formula, case, functional, remark, result
bare InN(000-1)-2×2 surface with In adatoms, "reaction GaCl(g) → GaCl* (adsorption of a growth species), surface supercell of 1.30 nm²", HSE06-D3(BJ)//r2SCAN+rVV10, not checked against measurements; a bond of the slab itself opens, reaction energy for adsorption (negative if exothermic) -3.65 eV
single H₂O molecule + free-standing monolayer h-BN with a 4-atom pore (an N and its three first neighbours missing) and 6 rim atoms each terminated by one H, -, rev-vdW-DF2 on r2SCAN+rVV10 geometries, r2SCAN+rVV10 missed its lab check on the few such cases measured, physical adsorption energy (negative = energetically favorable) -0.360 eV
N/Rh(211) (stepped surface), "1.4 N/nm², most stable site", BEEF-vdW on rescaled rev-vdW-DF2 geometries, the same calculation in rev-vdW-DF2 missed its lab check on pure metals, "ΔE_N = E(N*) + (3/2) E(H₂, gas) − E(*) − E(NH₃, gas) 0.31 eV"
atomic Si on the Al/Ru-terminated RuAl(110) surface, "1.3 Si atoms/nm², most stable site", RPBE on rescaled rev-vdW-DF2 geometries, the same calculation in rev-vdW-DF2 missed its lab check on pure metals, "ΔE_ads(Si) with respect to solid Si, exothermic negative -1.05 eV"
bare GaAs(001)-β2(2×4), "reaction InCl(g) → InCl* (adsorption of a growth species), surface supercell of 2.55 nm²", RPBE//r2SCAN+rVV10, not checked against measurements, reaction energy for adsorption (negative if exothermic) -0.52 eV
atomic S on the Si-terminated NbSi2(10-12) surface, "1.0 S atoms/nm², most stable site", BEEF-vdW on rescaled rev-vdW-DF2 geometries, the same calculation in rev-vdW-DF2 missed its lab check on pure metals, "ΔE_S = E(S*) − E(*) − [E(H₂S, gas) − E(H₂, gas)] -2.02 eV"
system of one Ne atom and an unsupported 1H-MoSe₂ monolayer with one vacant Se site in its upper face, -, RPBE-D3(0) on r2SCAN+rVV10 geometries, r2SCAN+rVV10 missed its lab check on the few such cases measured, "adsorption energy in the physisorption well on the upper side, negative if bound -0.056 eV"
pristine InP(110), "reaction InCl(g) → InCl* (adsorption of a growth species), simulation cell of area 1.47 nm²", HSE06-D3(BJ)//r2SCAN+rVV10, not checked against measurements, "ΔEad, negative if the adsorbate is bound -1.76 eV"